Calculated properties

| compound | space group | case | functional | remark | result |
|---|---|---|---|---|---|
| NiAs-type AuSn | - | Re on the Sn site, on 1 of 16 sublattice sites | r2SCAN+rVV10 | doubtful | M_tot per cell 3.153 μ_B |
| ordered In0.6Al0.4P0.2Sb0.8 | R3m, #160 | Sn replacing Sb (Sn_Sb) (site 2 of 4), substituted fraction x = 1/16 | HSE06 hybrid DFT | doubtful | M_tot per cell 0.000 μ_B; maximum site-projected spin moment 0.000 μ_B |
| CuH6N2Br | C2/c | Ge substituting for N, 1 in 12 | r2SCAN0 | doubtful | M_tot per cell 0.000 μ_B; maximum site-projected spin moment 0.155 μ_B |
| NaLaOsH6 | F-43m, #216 | Ca replacing Na (Ca_Na), substituted fraction x = 1/8 | r2SCAN+D3(BJ) | doubtful | M_tot per cell 0.000 μ_B; maximum site-projected spin moment 0.000 μ_B |
| ordered Ge0.5Si0.5O2 | Cmmm, #65 | Br replacing O (Br_O) (next to 1 Ge and 2 Si), substituted fraction x = 1/16 | SCAN | - | M_tot per cell 0.971 μ_B; maximum site-projected spin moment 0.383 μ_B |
| P4N3Cl11 | R3 | S substituting for N, 1 in 6 | BEEF-vdW | - | M_tot per cell 1 μ_B; maximum site-projected spin moment 0.242 μ_B |
| CsKZnSn | Amm2, #38 | neutral missing Cs atom (v_Cs), 32-atom supercell | EV93 | - | M_tot per cell 1.002 μ_B; maximum site-projected spin moment 0.095 μ_B |
| MnHfAs2O8 | I-4m2 | Cl substituting for O (2-fold site), 1 in 24 | GGA-PBEsol | not the ground state | M_tot per cell 14 μ_B; maximum site-projected spin moment 4.208 μ_B |
| Pd3NiSe4 | P4_2/m, #84 | Cr replacing Pd (Cr_Pd) (site 1 of 2), substituted fraction x = 1/12 | HSE06 hybrid DFT | - | M_tot per cell 4 μ_B; maximum site-projected spin moment 3.675 μ_B |
| RbSO4F | P-1, #2 | P replacing S (P_S), dopant: P, 16.7% | DFT-LDA | - | M_tot per cell 1 μ_B; maximum site-projected spin moment 0.380 μ_B |
| Fe2Pd9Ni | P4/mmm, #123 | neutral missing Fe atom (v_Fe), 48-atom supercell | GGA-PBEsol | doubtful | M_tot per cell 36.23 μ_B |
| Li2MnF5 | C2/c | neutral F vacancy (next to 2 Li and 1 Mn), 32-atom cell | r2SCAN meta-GGA | - | M_tot per cell 1 μ_B; maximum site-projected spin moment 4.221 μ_B |